First-principles data

## monoclinic ordered Ga0.8Al0.2P0.8As0.2 (No. 8), Pb substituting for Ga (site 1 of 4), 1 out of 12
WC results
calculated largest energy gap near the Fermi level: 0.663 eV
calculated HOMO-LUMO gap: 0.000 eV

## tetragonal ordered Ge0.5Si2.5N4 (No. 82), neutral antisite Ge on the Si sublattice (site 1 of 2), 28-atom supercell
r2SCAN results
calculated largest energy gap near the Fermi level: 4.273 eV
calculated HOMO-LUMO gap: 4.273 eV